Simulation summary

* LaBrI2 [P21/m], (001) surface, 22.5 Å film: HSE ionization potential 7.11 eV
* tetragonal ordered Mg0.5Zn0.5O [P-42_1m, #113], neutral V(Mg) defect (site 2 of 2), 32-site supercell, all Δμ = 0 relative to the elemental phases: r²SCAN ΔEf 8.53 eV
* monoclinic La2RhAl4Ge2 [C2/m, #12], neutral La(Al) defect, 36-atom supercell: r²SCAN mean outward relaxation of the nearest neighbours around the defect 0.155 Å, largest atomic shift in the host crystal 0.581 Å
* orthorhombic ordered Ir2Si0.5Ge0.5 [Pmn2_1, #31]: HSE calculated band-gap energy 0.00 eV
* triclinic Cu7GaAl4 [P-1, #2]: HISS electronic density of states near the Fermi level (within about 0.4 eV) 0.169 states/eV per atom
* monoclinic Nb2CoRh [C2/m, #12]: SevenNet-l3i5 (machine-learned potential) maximum phonon frequency at Γ (simulation cell) 193.9 cm-1
* monoclinic Cu2CdGeSe3Te [Cm, #8], S(Te) defect, 1 out of 4: optPBE-vdW (remark: doubtful: it includes the strain energy of another functional's geometry) substitution energy E_sub -0.64 eV
* Na3CrO4, (100) film, about 10 Å thick (on the ordered crystal's own axes), with S for the outermost O: r²SCAN maximum site-projected spin moment 1.117 μB
* monoclinic NaLiH6Si4O12 [Cc, #9]: r²SCAN mean atomic volume 10.4 Å^3/atom
* tetragonal Al3P2As [P-4m2, #115], neutral V(Al) defect (site 2 of 4), 48-site supercell, all Δμ = 0 relative to the elemental phases: DFT-LDA (remark: doubtful: it includes the strain energy of another functional's geometry) ΔEf 4.35 eV
* rhombohedral Cd6HgSeTe6 [R3m, #160], Sb(Te) defect (site 4 of 6), 1 out of 18: r²SCAN substitution energy E_sub 1.20 eV
* β-RbCrCl3, (100)-oriented surface, 12.0 Å slab: AM05 (remark: not the ground state) net spin moment 0.80 μ_B/atom
* tetragonal In4GaAs4Sb [I-4m2, #119], (100)-oriented surface, 4.3 Å slab: GGA-PBEsol E_surf 0.44 J m-2
* cooperite (platinous sulfide), Re(Pt) defect, 1 out of 16: vdW-DF-cx (remark: doubtful: the cell's symmetry or starting geometry may have kept it from a lower structure) total spin magnetic moment of the cell 3.016 μB, maximum site-projected spin moment 2.047 μB
* Sn6Se11S [Cm]: r²SCAN+D3(BJ) calculated band-gap energy 0.95 eV
* SrZnGa [Imm2]: PET-MAD-S 1.6 (machine-learned potential) bulk elastic modulus 37 GPa
* monoclinic Pt5Ag7 [Pm, #6], neutral O(i) defect, 36-atom supercell: HSE electronic density of states near the Fermi level (within about 0.4 eV) 0.331 states/eV per atom
* orthorhombic ordered Hf0.5Ti1.5Sn [Amm2, #38]: GGA-PBEsol electronic density of states near the Fermi level (within about 0.4 eV) 0.894 states/eV per atom, mixing energy relative to Ti2Sn and Hf2Sn in the P63/mmc structure 60.91 meV/atom
* rhombohedral Ga2ScAlO6 [R3, #146]: B1WC calculated band-gap energy 5.45 eV
* tetragonal ordered Ga0.75Al0.25Sb [P-4m2, #115], neutral Ga(i) defect, 32-site supercell, all Δμ = 0 relative to the elemental phases: HSE (remark: doubtful: it includes the strain energy of another functional's geometry) ΔEf 2.21 eV
* rhombohedral IrPd2Sn4 [R-3m, #166]: HSE (remark: doubtful: it includes the strain energy of another functional's geometry) enthalpy of formation -0.46 eV/atom
* Bi3AsSe2 [C2/c], neutral Bi vacancy (site 2 of 2), 36-atom cell: r²SCAN+SOC (remark: doubtful: the cells may differ in a second way, such as a distortion that only some of them made, so their differences needn't come from the stated change) electronic density of states near the Fermi level (within about 0.4 eV) 0.349 states/eV per atom
* rhombohedral CdIn2GeO6 [R3, #146], neutral In(Ge) defect, 40-atom supercell: HSE calculated maximum bandgap in the neighbourhood of the Fermi energy 2.459 eV, calculated energy gap between occupied and unoccupied states 0.000 eV, total spin magnetic moment of the cell 1 μB, maximum site-projected spin moment 0.116 μB
* monoclinic VH4O2Cl2 [C2/m, #12]: GGA-PBEsol (remark: not the ground state) mean atomic volume 12.2 Å^3/atom
* monoclinic Fe3Pd4Ni [C2/m, #12]: r²SCAN+rVV10 electronic density of states near the Fermi level (within about 0.4 eV) 0.645 states/eV per atom, degree of spin polarisation around EF -61.25 %, maximum site-projected spin moment 3.481 μB
* SrGeN2 [P21/c], neutral Li interstitial, 32-atom cell: DFT-LDA (remark: doubtful: the moment doesn't fit the electron count, so bands are partly filled on this k-mesh) total spin magnetic moment of the cell 0.888 μB, maximum site-projected spin moment 0.175 μB
* orthorhombic Zr3PtN [Cmcm, #63]: HSE electronic density of states near the Fermi level (within about 0.2 eV) 0.395 states/eV per atom
* monoclinic InGa2Se3 [C2/m, #12]: HSE06+D3 mean atomic volume 26.8 Å^3/atom
* Pt2Ni3Al5 [P4/mmm]: GGA-PBEsol enthalpy of formation -0.78 eV/atom
* Ag2CdI4 [I-42m], (101) surface, 22.7 Å film: HSE ionization potential 6.78 eV
* tetragonal indium monophosphide [P4_2/mnm, #136], (100)-oriented surface, 17.9 Å slab: HSE12s (remark: doubtful: it includes the strain energy of another functional's geometry) E_surf 0.46 J m-2 [experiment: InP (F-43m): surface energy 0.86 J/m² ((110) face, fracture surface energy)]
* tetragonal TiRuAl5 [P4/mmm, #123], Zr(Ti) defect, 1 out of 4: r²SCAN substitution energy E_sub -0.51 eV